PBEsol run on LiCoPO4 [C2/c] finished: calculated HOMO-LUMO energy gap ΔEHL = 0.000 eV
r2SCAN run on Cd2Zn4S5Se [Cm], neutral Cd vacancy (next to 2 S and 2 Se), 36-atom cell finished: calculated HOMO-LUMO energy gap ΔEHL = 0.777 eV
rev-vdW-DF2 run on triclinic ordered In0.5Ga0.5Se0.875Te0.125 [P1] finished: calculated HOMO-LUMO energy gap ΔEHL = 0.039 eV
HSE06 run on In8P2As3Sb3 [Cm] finished: calculated HOMO-LUMO energy gap ΔEHL = 0.090 eV
WC run on triclinic PbSnSe2 [P-1], As-on-Se substitution (As_Se) (next to 2 Pb and 4 Sn), 1 in 12 finished: calculated HOMO-LUMO energy gap ΔEHL = 0.000 eV
r²SCAN50 run on Cs2Se2O5 [P1], Sb substituting for Se (6-fold site), 1 in 6 finished: calculated HOMO-LUMO energy gap ΔEHL = 5.190 eV, M_tot per cell = 1 Bohr magnetons, maximum atom-resolved spin moment = 0.370 Bohr magnetons
PBEsol run on chalcopyrite ZnSnSb2, P-on-Zn substitution (P_Zn), 1 in 8 finished: calculated HOMO-LUMO energy gap ΔEHL = 0.000 eV
r²SCAN+D3(BJ) run on triclinic Sb6Se2Te7 [P1] finished: calculated HOMO-LUMO energy gap ΔEHL = 0.129 eV
Hartree-Fock run on Sr3CoC3N3 [P63/m], Fe substituting for Co, 1 in 4 finished: calculated HOMO-LUMO energy gap ΔEHL = 4.946 eV
MS0 run on stannite Cu2CdGeSe4 [I-42m] finished: calculated HOMO-LUMO energy gap ΔEHL = 0.070 eV
r²SCANh run on monoclinic MoInO4 [P2_1/c] finished: calculated HOMO-LUMO energy gap ΔEHL = 1.387 eV, maximum atom-resolved spin moment = 0.573 Bohr magnetons
LDA run on tetragonal Si3Ge2Sn [I-4m2], As-on-Sn substitution (As_Sn), 11.1% As finished: calculated HOMO-LUMO energy gap ΔEHL = 0.000 eV